DFT results

NiAs-type lanthanum monoiodide
functional: PBEsol+D3(BJ)
density of states within about 0.2 eV of the Fermi level: 0.551 states/eV per atom
mean Fermi velocity: 3.603 10⁵ m/s

cubic boron arsenide, +2.4% biaxial strain in (111), no Poisson relaxation
functional: PET-OMAD-S (machine-learned potential)
energy relative to the unstrained cell: 16.46 meV/atom
mean in-plane stress, positive in tension: 7.609 GPa